Calculated properties

orthorhombic NbPdSi (Pnma, #62), (110)-oriented surface, 6.5 Å slab by HISS -> work function Φ 4.19 eV
hcp Au, (112̄0)-oriented surface, 4.3 Å slab by PBEsol (remark: doubtful) -> work function Φ 5.32 eV [lab value: Au (phase not stated): work function = 5.1 eV (typical value, very clean surface)]
orthorhombic ZrMoSi (Pnma, #62), (010)-oriented surface, 7.0 Å slab by mBEEF -> work function Φ 3.87 eV
HfRhNiZn (I-4m2), (100) surface, 4.0 Å film by r2SCAN+rVV10 -> work function Φ 4.22 eV
tetragonal FeCo₈ (I4/mmm, #139), (100)-oriented surface, 3.7 Å slab by HSE06 (remark: doubtful: the run may have ended in a false, metastable or unconverged electronic or spin state) -> work function Φ 4.09 eV
rhombohedral Ca₄Ag₂ZnGa (R3̄m, #166), (112̄0)-oriented surface, 10.3 Å slab by PBEsol -> work function Φ 3.04 eV
tetragonal TiRhPtZn (I4̄m2, #119), (100)-oriented surface, 8.0 Å slab by PBEsol -> work function Φ 4.67 eV
cubic Ti₃Ga (Pm3̄m, #221), (111)-oriented surface, 11.5 Å slab by HISS -> work function Φ 4.31 eV
tetragonal BaAgGaGe₂ (I4̄m2, #119), (100)-oriented surface, 6.9 Å slab by optB86b-vdW -> work function Φ 3.81 eV
NiGe (P6/mmm), (10-10) surface, 10.0 Å film by PBEsol -> work function Φ 4.72 eV
tetragonal SrRuZnP (P4/nmm, #129), (101)-oriented surface, 11.1 Å slab by vdW-DF-C09 -> work function Φ 3.01 eV
tetragonal FeZn (P4/mmm, #123), (101)-oriented surface, 10.5 Å slab by PBEsol -> work function Φ 4.85 eV
rhombohedral YScO₂ (R3̄m, #166), (101̄0)-oriented surface, 10.2 Å slab by r2SCAN+D3(BJ)-ATM -> work function Φ 3.02 eV
rhombohedral Hf₃N₂ (R3̄c, #167), (101̄1)-oriented surface, 4.6 Å slab by MS-PBEl -> work function Φ 2.92 eV
monoclinic Zr₂TiRuN₄ (P2₁/m, #11), (010)-oriented surface, 6.4 Å slab by PBEsol -> work function Φ 3.42 eV
tetragonal Zr₂AuAg (P4/mmm, #123), (110)-oriented surface, 4.3 Å slab by HSEsol+SOC -> work function Φ 3.71 eV
orthorhombic WPt₃ (Pmmn, #59), (100)-oriented surface, 9.1 Å slab by MS-B86bl -> work function Φ 5.30 eV
tetragonal YPt₃As (I4mm, #107), (100)-oriented surface, 4.0 Å slab by HSE06 -> work function Φ 3.95 eV
BaSnBi₂, (001) slab, slab thickness of about 9 Å, indexed in the ordered cell, Bi atoms nearest the surface replaced with P by HSE06 (remark: doubtful: the cells may differ in a second way, such as a distortion that only some of them made, so their differences needn't come from the stated change) -> work function Φ 3.72 eV
tetragonal Nb₂Te (P4/nmm, #129), 2D form, 1L nanosheet by r2SCAN+D3(BJ)-ATM -> work function Φ 3.87 eV
orthorhombic Ca₂AlSi (Amm2, #38), (010)-oriented surface, 11.1 Å slab by PBEsol (remark: doubtful: the smearing may have much effect on the result) -> work function Φ 3.34 eV
tetragonal NbAuAl (I4mm, #107), (110)-oriented surface, 8.4 Å slab by PBEsol -> work function Φ 4.31 eV
monoclinic Ta₂CrSe₆ (C2/m, #12), 2D form, 1L nanosheet by rVV10 -> work function Φ 4.99 eV
orthorhombic ZrMoO₄ (Cmmm, #65), (100)-oriented surface, 6.7 Å slab by PBEsol+SOC -> work function Φ 4.67 eV
hexagonal TiRhP (P6̄2m, #189), (101̄0)-oriented surface, 21.5 Å slab by vdW-DF-cx -> work function Φ 3.49 eV
DyAl (Pm-3m), (110) surface, 5.0 Å film by PBEsol+SOC -> work function Φ 3.03 eV
MoPt2SiGe2 (Pmc21), (110) surface, 9.9 Å film by HSE06 -> work function Φ 4.75 eV
trigonal Ti₆In₂O (P3̄m1, #164), (101̄0)-oriented surface, 15.2 Å slab by HSE06 -> work function Φ 4.14 eV
MoRu (C2), (100) surface, 7.0 Å film by PBEsol -> work function Φ 4.35 eV
tetragonal Zr₄Ru (I4/m, #87), (100)-oriented surface, 11.7 Å slab by rev-vdW-DF2 -> work function Φ 3.80 eV
monoclinic TaMoS₃Te (P2/m, #10), 2D form, 3-layer-thick film by r2SCAN+SOC (remark: doubtful) -> work function Φ 4.97 eV
tetragonal ScAsTe (P4/nmm, #129), (100)-oriented surface, 9.7 Å slab by PBEsol -> work function Φ 4.52 eV